Simulation summary

Crystal; System; Functional; Remark; Result
gaseous IrHF4; -; ωB97M(2)//PBE0-D3(BJ); "spin-orbit coupling is treated only roughly; a ground state's spin is unsure"; open-shell broken-symmetry singlet energy relative to the triplet 3.5 kJ/mol
Nb at an Ta site in a-Ta2N; unweighted average over sites; RPBE on r²SCAN geometries; "not checked against measurements; a learned potential made the glass; sites were chosen for an easy hop of the host's atom"; "attractive interaction energy with a neighbouring Ta vacancy (negative if repulsive) 0.06 eV; E_m into a neighbouring V_Ta 0.59 eV; ΔE_a vs Ta self-diffusion, vacancy hop (barrier difference − binding) -0.14 eV"
low-density non-crystalline InGaZnO4 (mass density 5.24 g/cm³); "In atom (with a share of the trapped electrons; neighbours O at 2.13, 2.14, 2.21 and 2.24 Å; nearest metal In at 2.81 Å; 1.72 Å from the defect) at an O vacancy (charge 0; the missing O was bonded to 2 In and 1 Ga; nearest metals In at 1.7 Å, In at 1.8 Å, Ga at 2.2 Å, Ga at 2.9 Å and In at 3.4 Å)"; HSE06 ΔSCF on r²SCAN geometries; "not checked against measurements; a learned potential made the glass"; In 3d BE shift vs. mean In BE of the defect-free film -0.70 eV
otherwise H-covered Si(001)-2×1, with its top layer of Ge; "reaction GeH2* → Ge* + H2(g) (elimination from an adsorbed fragment; the group's H leaves with one of its own H atoms) bridging neighbouring atoms of two dimers in one row (Ge and Ge), 2.36 nm² cell"; rev-vdW-DF2//r²SCAN+rVV10; not checked against measurements; "reaction energy to the separated products 0.30 eV; E_rxn, adsorbed final state, no desorption 0.27 eV; desorption energy of the gaseous product 0.03 eV"